First-principles data

According to r2SCAN, Nb2RhTe4 (niobium rhodium telluride) in #12 has a calculated band gap Eg of 0.00 eV.
According to HSE06, Rb2NpSbTe4 in #10 has a calculated band gap Eg of 1.63 eV.
According to r2SCAN+U, La2CoGaO6 (lanthanum cobalt gallium oxide) in #148 has an electron effective mass for density of states calculations of 2.2 m0, an electron effective density of states (Nc) at 300 K of 8.2e+19 cm^-3, an energy of the next conduction band above the lowest one of 1.15 eV, a hole effective mass of 4.0 m0, a mh* (DOS) of 9.8 m0 and an effective valence band density of states (300 K) of 7.7e+20 cm^-3.
At the r2SCAN+rVV10 level, C20H10F8O4 in P-1 shows a ΔHf of -0.54 eV atom⁻¹.
According to r2SCAN, Hf2TiC3 in P-3m1 has a CIELAB lightness of 72, a redness (a*) of 1, a b* (CIELAB color) of 5 and a C*ab of 5.
At the r2SCAN level, the Zr-Co-Bi compound Zr5Co2Bi in #140 shows a Fermi-level density of states of 0.97 per eV per atom.
According to r2SCAN, the Y-Co-Al compound Y12Co5Al in #71 has a single-crystal elastic constant C44 of 35.5 GPa, a single-crystal elastic constant C55 of 31.6 GPa and a single-crystal elastic constant C66 of 29.9 GPa.
At the r2SCAN+rVV10 level, Tl2CaInCl5 (thallium calcium indium chloride) in #36 shows a nearest-neighbour bond length d(Ca–Cl) of 2.71 Å, a nearest-neighbour bond length d(In–Cl) of 2.84 Å and a nearest-neighbour bond length d(Tl–Cl) of 2.97 Å.
According to r2SCAN, the Y-Pd-Pb compound Y2Pd2Pb in #127 has an ε″ (interband, 3 eV) of 14 and an ε″ (interband, 5 eV) of 6.2.
At the r2SCAN level, SrAg8In4 in I4/mmm shows a reflectance (λ = 450 nm) of 68 %, a reflectance (λ = 550 nm) of 73 %, a reflectance (λ = 633 nm) of 78 % and a reflectance (λ = 650 nm) of 78 %.
At the r2SCAN level, Mn2Rh5CuB2 (manganese rhodium copper boride) in #127 shows a mean Bader charge on manganese atoms of 0.97 e, a mean Bader charge on rhodium atoms of -0.43 e, a mean Bader charge on copper atoms of 0.07 e and a mean Bader charge on boron atoms of 0.08 e.
At the r2SCAN level, the Y-Pd-Bi compound YPd12Bi3 in #123 shows an unscreened Drude plasma frequency ħω_p of 2.94 eV, a lowest principal unscreened plasma frequency of 1.61 eV, a negative of the ratio of the real to the imaginary part of the permittivity at 633 nm of 0.05, a percentage of solar radiation absorbed by an opaque slab of 40 %, a T_lum (film thickness 10 nm) of 16 % and a hyperbolic window width of 0.00 eV.